Calculations on the splitting of surface-bound CoCl2 into surface-bound CoCl and Cl on the Co/Si-terminated (100) face of CoSi already carrying 13.7 adsorbed silicon atoms per square nanometer (surface cell area 1.17 nm²) with rev-vdW-DF2 (remark: this method missed its lab check on clean surfaces' barriers; the saddle has no imaginary mode on a rigid slab) yield an energy of the transition state relative to the gas-phase reactant of -3.69 eV and an energy of the transition state less that on the clean surface, both relative to the gas of -0.36 eV.

Calculations on the splitting of adsorbed O2 into 2 adsorbed oxygen atoms on the iridium (111) surface bearing 3.1 acetylacetonate groups per square nanometer (1.61 nm² cell, acac: acetylacetonate) with RPBE//rev-vdW-DF2 (remark: the layer has a lower arrangement that the search missed; counts from the reactant's rearranged layer; the search may have missed a lower arrangement of the layer; any barrier to entering the layer is left out) yield an energy of the transition state relative to the gas-phase reactant of -0.21 eV.

Calculations on the reaction Al(C2H5)3* → Al(C2H5)2* + C2H5* on Al/Rh-terminated RhAl(110) precovered with 9.9 F per nm² (surface cell area 1.01 nm²) with RPBE//rev-vdW-DF2 (remark: the layer has a lower arrangement that the search missed; the surface itself rearranges; counts from the reactant's rearranged layer; the top may be too high, as its layer is in a higher form than the reactant's; the search may have missed a lower arrangement of the layer; may include a further rebuilding of the surface; any barrier to entering the layer is left out) yield an energy of the transition state relative to the gas-phase reactant of -0.29 eV.

Calculations on the reaction NiCp2* → Ni(Cp)* + (Cp)* on Ni/Si-terminated NiSi(111) precovered with 7.8 Ni per nm² (surface cell area 1.54 nm²) with rev-vdW-DF2 (remark: this method missed its lab check on clean surfaces' barriers) yield an energy of the transition state relative to the gas-phase reactant of -3.28 eV.

With rev-vdW-DF2, we obtain for the reaction Si3H8* → SiH3SiHSiH3* + H* on Si-terminated IrSi(011) (axes b < a < c) precovered with 5.1 F per nm² (1.57 nm² cell) (remark: this method missed its lab check on clean surfaces' barriers; any barrier to entering the layer is left out; the saddle is mainly another motion than the bond's breaking) an energy of the transition state relative to the gas-phase reactant of -0.88 eV.

With r2SCAN+rVV10//rev-vdW-DF2, we obtain for dissociation of adsorbed SiH3N(CH3)2 into adsorbed SiH2N(CH3)2 and adsorbed H on Ni-terminated δ-Ni2Si(100), axes ordered b < a < c, at a PF3 precoverage of 2.9 nm⁻² (surface cell area 1.05 nm²) (remark: the same calculation in rev-vdW-DF2 missed its lab check on clean surfaces' barriers; the layer rearranges into a higher form than its reference, and a lower one may exist) an energy of the transition state relative to the gas-phase reactant of -2.11 eV and an energy of the transition state less that on the clean surface, both relative to the gas of 0.32 eV.

With rev-vdW-DF2, we obtain for the reaction TaI5* → TaI4* + I* on Al-terminated Al3Ta(110) precovered with 17.2 Al per nm² (1.4 nm² cell) (remark: this method missed its lab check on clean surfaces' barriers) an energy of the transition state relative to the gas-phase reactant of -2.00 eV and an energy of the transition state less that on the clean surface, both relative to the gas of 0.56 eV.

Calculations on the reaction N2H4* → 2 NH2* on Rh(111) precovered with 3.0 PF3 per nm² (1.01 nm² cell) with r2SCAN+rVV10//rev-vdW-DF2 (remark: the same calculation in rev-vdW-DF2 missed its lab check on clean surfaces' barriers; any barrier to entering the layer is left out; the slab's lower magnetic state isn't used) yield an energy of the transition state relative to the gas-phase reactant of -1.39 eV.

With optB88-vdW//rev-vdW-DF2, we obtain for the loss of one O atom from adsorbed HCHO to the Ru(0001) surface, leaving CH2* and O*, at a CH2CHCH2 precoverage of 2.9 per nm² (surface cell area 1.02 nm²) (remark: the same calculation in rev-vdW-DF2 missed its lab check on clean surfaces' barriers; any barrier to entering the layer is left out) an energy of the transition state relative to the gas-phase reactant of -0.67 eV.

With RPBE//rev-vdW-DF2, we obtain for the reaction AlCpCl2* → AlCl2* + (Cp)* on Al-terminated NiAl(100) an energy of the transition state relative to the gas-phase reactant of -1.66 eV.

With rev-vdW-DF2, we obtain for the loss of one H atom from adsorbed (CH3)3CNH2 to the Mo(110) surface, leaving (CH3)3CNH* and H*, at a CH2CHCHCH2 precoverage of 1.8 per nm² (surface cell area 1.12 nm²) (remark: this method missed its lab check on clean surfaces' barriers; the layer has a lower arrangement that the search missed; any barrier to entering the layer is left out) an energy of the transition state relative to the gas-phase reactant of -0.49 eV.

With RPBE//rev-vdW-DF2, we obtain for the dissociation of adsorbed MoOCl4 into adsorbed MoOCl3 and Cl on the I-covered, Si-terminated Mo3Si(110) surface (5.2 I nm⁻²) (surface cell area 1.35 nm²) (remark: any barrier to entering the layer is left out; only an estimate, as no saddle converged) an energy of the transition state relative to the gas-phase reactant of -0.12 eV.